Computed values

adsorbed CCCHC(C)O on Rh(100) / rev-vdW-DF2 / smallest bond length between C of the adsorbate and Rh of the surface 1.91 angstrom / largest C-C bond length inside the adsorbate 1.54 angstrom / d_C–H of the adsorbed species 1.09 angstrom / d_C–O of the adsorbed species 1.21 angstrom